Computed values

Within a mean-field microkinetic model on rev-vdW-DF2 (worse than guessing on published processes), thermal ALD of CoSi on Co/Si-terminated CoSi(100) using CoCl2(tmeda) followed by SiH4 (doses: 10 Pa for 2 s then 100 Pa for 10 s, with 5 s purges, tmeda: tetramethylethylenediamine) (remark: this model missed its lab check; growth from the precursor alone may be false; the precursor already loosens a ligand as it lands; the model has no sink for the precursor's carbon, so any that stays limits growth; some by-products' volatility is assumed; self-limited growth, off the film's composition, with solid C favoured; the amount may depend on the film's assumed reach) is found to have a net areal density of Co atoms added per cycle at 300 °C of 15 atoms/nm² and a net areal density of Si atoms added per cycle at 300 °C of 31 atoms/nm².

Within a mean-field microkinetic model on optB88-vdW//rev-vdW-DF2 (worse than guessing on published processes), thermal ALD of CoSi2 on Si-terminated CoSi2(111) from Co(EtCp)2, then SiH2I2 (doses: 10 Pa for 2 s then 100 Pa for 10 s, with 5 s purges) (remark: this model missed its lab check; growth from the precursor alone may be false; the model has no sink for the precursor's carbon, so any that stays limits growth; unlimited, CVD-like growth from an endless supply of gas, with solid C favoured; the precursor alone deposits more if its residues can form a compound) is found to have a net areal density of Co atoms added per cycle at 400 °C of 0.89 atoms/nm² and a net areal density of Si atoms added per cycle at 400 °C of 1.8 atoms/nm².